Simulation summary

compound; case; functional; remark; result
α-cristobalite SiO2(101) with 4.9 single silanols per nm²; reaction O-H* + TiI4 → O-TiI3* + HI (first ligand exchange), 1.63 nm² cell; RPBE//r2SCAN+rVV10; r2SCAN+rVV10 missed its lab check on barriers; "intrinsic activation energy (adsorbed state to transition state) 0.84 eV; TS energy relative to isolated reactants 1.29 eV; E(TS) − E(adsorbed products) 0.98 eV; overall barrier height including desorption, max(Ej − Ei) over all states i and later states j 1.29 eV"
clean Si(001)-2x1; reaction SnH4(g) → SnH3* + H* (dissociative adsorption) at the two atoms of one dimer (bare Ge and bare Ge), 2.36 nm² cell; rev-vdW-DF2//r2SCAN+rVV10; r2SCAN+rVV10 missed its lab check on barriers; "ΔE‡ (from the adsorbed state) 0.22 eV; ETS relative to separated reactants -0.29 eV; barrier for the reverse reaction 1.41 eV"
H-covered Si(001)-(2×1) with rebonded SB step edges, apart from the reacting sites; reaction Ge2H6(g) → GeH3* + GeH3* (dissociative adsorption) at the two atoms of the upper terrace's last dimer (bare Si and bare Si), 4.73 nm² cell; RPBE//r2SCAN+rVV10; r2SCAN+rVV10 missed its lab check on barriers; "ΔE‡ (from the adsorbed state) 0.49 eV; ETS relative to separated reactants 0.59 eV; effective energy barrier (largest climb from any state to any later state on the path) 0.59 eV"
amorphous TiO2 surface with an OH density of 4.1 nm⁻²; "reaction C5H13O2Si* + H* → C3H8 + C2H6O2Si* at a full inhibitor layer of trimethoxy(propyl)silane (bound by Si(nPr)(OMe)3 + H* → SiC5H13O2* + CH4O; 2.0 per nm²), 1.46 nm² cell"; HSE06-D3(BJ)//r2SCAN+rVV10; "r2SCAN+rVV10 missed its lab check on layers' densities and losses; a higher saddle may lie on the way; one patch of a glass that a learned potential made; other bonds change too"; activation energy (E_act) 2.08 eV